DFT results

[r²SCAN] Hf4IrCu (P4/mmm): field gradient Vzz (Cu) = -3.41 ×10²¹ V/m², field gradient's asymmetry (Cu) = 0.00, quadrupole coupling size (Cu) = 18.1 MHz, highest NQR line (Cu) = 9.07 MHz
[r²SCAN] ZnGaAl2 (P4/mmm): electrons per atom (filled shells, Al 3p) = 2.3, band centre from the Fermi level (filled shells, Al 3p) = -4.63 eV
[r²SCAN+rVV10] Ca2ZnBi2 (Cmc21): mean electron effective mass = 0.29 electron masses
[r²SCAN+rVV10] HgCdSeS (R3m): mean Bader basin volume (Hg) = 26.1 Å³, mean Bader basin volume (Cd) = 21.4 Å³, mean Bader basin volume (Se) = 30.8 Å³, mean Bader basin volume (S) = 29.5 Å³
[r²SCAN] Sc4Ru3Ir (I4/mmm): formation energy = -0.73 eV per atom
[r²SCAN] Sc2CSe (P63/mmc): shear modulus = 88.8 GPa, Young's modulus = 215 GPa, Poisson ratio = 0.21, density = 4.59 g/cm³, hydrostatic bulk modulus = 123 GPa, universal anisotropy index = 0.01
[r²SCAN] Ba2Rh5B4 (Fmmm): mean Bader basin volume (Ba) = 21.8 Å³, mean Bader basin volume (Rh) = 17.0 Å³, mean Bader basin volume (B) = 9.3 Å³
[r²SCAN] HfMnAl5 (P4/mmm): nearest neighbours (Mn–Al) = 2.47 Å, nearest neighbours (Al–Al) = 2.63 Å, nearest neighbours (Hf–Al) = 2.89 Å
[r²SCAN+rVV10] C14H18CuN4O14 (P-1): bulk modulus = 16 GPa
[r²SCAN+rVV10] RbTl2PuCl8 (P2/m): states at Fermi level with spin-orbit coupling = 0.08 per eV per atom
[r²SCAN] La3RuSi2 (Pnma): electrons per atom (filled shells, La 5d) = 2.1, band centre from the Fermi level (filled shells, La 5d) = -1.88 eV, electrons per atom (filled shells, La 4f) = 0.2, band centre from the Fermi level (filled shells, La 4f) = -1.32 eV, electrons per atom (filled shells, Ru 4d) = 7.4, band centre from the Fermi level (filled shells, Ru 4d) = -2.09 eV
[r²SCAN] Sc3ZrP4 (Cmmm): absorption of a small sphere in water (400 to 700 nm) = 13 μm²/μm³, absorption of a small sphere in water (700 to 1350 nm) = 8.8 μm²/μm³
[r²SCAN] BaZrWO6 (P-31c): mean Bader charge (Ba) = 1.72 e, mean Bader charge (Zr) = 2.66 e, mean Bader charge (W) = 3.14 e, mean Bader charge (O) = -1.25 e
[r²SCAN] Sc4MgGa5 (P4/mmm): mean Bader charge (Sc) = 1.37 e, mean Bader charge (Mg) = 1.57 e, mean Bader charge (Ga) = -1.41 e
[r²SCAN] KBaBP2O8 (Cc): r2SCAN gap without the coupling = 6.09 eV
[r²SCAN] La6Ir2In (C2/m): plasma frequency = 2.53 eV, rms Fermi velocity = 3.26 ×10⁵ m/s, resistivity times mean free path = 26.8 ×10⁻¹⁶ Ω m², lowest plasma frequency = 2.24 eV, highest plasma frequency = 2.77 eV, resistivity times mean free path along best axis = 22.4 ×10⁻¹⁶ Ω m²
[r²SCAN] BaZnB2O5 (C2): electron density of states mass = 0.52 m_e, effective density of conduction states at 300 K = 9.5e+18 per cm³, distance to the next conduction band = 1.90 eV, hole mass = 3.6 m_e, hole density of states mass = 7.5 m_e, effective density of valence states at 300 K = 5.1e+20 per cm³
[r²SCAN] Na(O2)4 (R-3m): bulk modulus = 14 GPa
[r²SCAN] CoIrAs6 (C2/m): electrons per atom (filled shells, Co 3d) = 7.9, band centre from the Fermi level (filled shells, Co 3d) = -2.50 eV, electrons per atom (filled shells, Ir 5d) = 7.9, band centre from the Fermi level (filled shells, Ir 5d) = -3.81 eV, electrons per atom (filled shells, As 4s) = 1.7, band centre from the Fermi level (filled shells, As 4s) = -11.68 eV
[r²SCAN] Pd5AgZn6 (Cmmm): states at the Fermi level = 0.24 per eV per atom
[r²SCAN+rVV10] Sc2SeSBr2 (Pmm2): hole mass (along a) = 0.32 m_e, hole mass (along b) = 0.67 m_e, hole mass (along c) = 11 m_e
[r²SCAN] Sc4IrPd2Zn (R-3m): states at Fermi level with spin-orbit coupling = 0.51 per eV per atom
[r²SCAN+U] BaLuFe4O7 (P21): shear modulus = 39.3 GPa, Young's modulus = 106 GPa, Poisson ratio = 0.35, density = 6.06 g/cm³, hydrostatic bulk modulus = 119 GPa, universal anisotropy index = 0.33
[r²SCAN+U] Sr3CaFe4O12 (P4/mmm): states at the Fermi level = 0.11 per eV per atom
[r²SCAN] Ra2PbHfO6 (Fm-3m): formation energy = -2.72 eV per atom
[r²SCAN] MgPd5 (C2/m): electrons per atom (filled shells, Pd 4d) = 9.4, band centre from the Fermi level (filled shells, Pd 4d) = -2.45 eV
[r²SCAN shifted to the HSE06 gap] TbAgCr2O8 (I-4m2): refractive index at 589 nm (across c) = 2.41, refractive index at 589 nm (along c) = 2.53
[r²SCAN+rVV10] Sr3Y3MgTe8 (R-3m): reflectance (450 nm) = 30 %, reflectance (550 nm) = 22 %, reflectance (633 nm) = 20 %, reflectance (650 nm) = 20 %
[r²SCAN+rVV10] germanium antimonide (C2/m): formation energy = 0.05 eV per atom
[r²SCAN+U] NiCoCm2O6 (R-3) (remark: One compound that might be among its lowest competing phases, Co3Cm4O10 (structure by analogy, space group P2_1/c, with 68 atoms in its primitive cell), went uncalculated, so the energy above the hull may be too low): energy above hull = 32 meV/atom
[HSE] Li5NiOF5 (P4/mmm): theoretical least direct gap = 4.67 eV
[r²SCAN+rVV10] LiAgYCl5 (C2/c): distance to the next valence band = 0.05 eV